Calculated properties

fergusonite LaNbO4 in C2/c, In substituting for Nb, 1 in 4 by HSE06 → substitution energy 9.29 eV